First-principles data

YCu5 (space group F-43m)
functional: SOGGA
N(E) within ~0.2 eV of EF: 0.553 states/eV per atom

Si3As4 (space group Fd-3m, cubic)
functional: MS1
N(E) within ~0.4 eV of EF: 0.395 states/eV per atom